Calculated properties

Task: estimate the HSE06 ΔSCF on r²SCAN geometries result for interstitial Ru in 4H-SiC (P63mc) (4H polytype, charge -2, atom: Ru with 4 C at 2.09 to 2.11 Å and 6 Si at 2.26 to 2.28 Å, part of the defect) (remark: such values missed their lab check, which had only other elements).
Answer: core-level Ru 3d binding-energy shift (relative to Ru on Si's site at charge 0) -3.02 eV